First-principles data

Task: estimate the r2SCAN meta-GGA result for an In-for-Au substitution (14-fold site) in BaAu₈Cu₄ in C2/m (1 in 16).
Answer: average DOS within approximately ±0.4 eV of the Fermi level 0.275 states/eV per atom

Task: estimate the r2SCAN meta-GGA result for the (001) WPt₁₂ surface in Im3̄ (3.7 Å film).
Answer: E_surf 2.09 J/m^2

Q: What does HISS+SOC give for La2ScGe2 in P4/mbm?
A: The calculated band gap E_g is 0.00 eV.

Q: What does SOGGA give for the (100) YBiV₂O₈ surface in I4̄m2 (3.6 Å film)?
A: The ionization potential is 6.95 eV.

Task: estimate the TM result for a Ti-for-Zr substitution in Zr₂Ta₂WC₅ in C2/m (1 in 6) (remark: doubtful: it includes the strain energy of another functional's geometry).
Answer: ΔE_sub 0.27 eV

Q: What does DFT-LDA give for the (001) MgZrRh surface in Pnma (4.1 Å film)?
A: The work function Φ is 3.16 eV.

Q: What does DFT-LDA give for the (010) surface of V4Rh in C2/m (8.3 Å film)?
A: The average DOS within approximately ±0.2 eV of the Fermi level is 1.226 states/eV per atom.

Task: estimate the GGA-PBEsol result for Sc3Zn4Si2 in P-62m.
Answer: frequency of the lowest Γ-point optical mode (negative values denote imaginary frequencies) 133.3 cm^-1